r²SCAN run on Sc3Ag2Zn (P4/mmm), on the lattice of Sc3Ni2Zn finished: lowest zone-center optical phonon frequency (negative if imaginary) = 100.9 cm-1
r²SCAN run on rhombohedral YCd₂SbO₆ (R3) finished: lowest zone-center optical phonon frequency (negative if imaginary) = 89.41 cm-1, direction-averaged optical dielectric constant = 4.174, long-wavelength index of refraction (isotropic average) = 2.043, refractive index difference n_e − n_o = -0.054
PET-OMat-S (machine-learned potential) run on AgGaTe2 (I-42d) finished: lowest zone-center optical phonon frequency (negative if imaginary) = 28.57 cm-1
r²SCAN run on Ba2Sb2O5 (P21/c) finished: lowest zone-center optical phonon frequency (negative if imaginary) = 36.84 cm-1